First-principles data

Crystal	Case	Theory	²⁷Al quadrupolar coupling constant [MHz]	Integrated spin magnetization in the atom's Voronoi volume [electrons]
Al1 N1	(H_{i} + Mg_{Al}) complex, charge +1, spin 1/2, about Cs symmetry, nucleus: Al with 4 N at 1.89 Å, 2.9 Å from the atom with the most spin	DD-PBE0 on HSE06 geometries	1.00	-0.004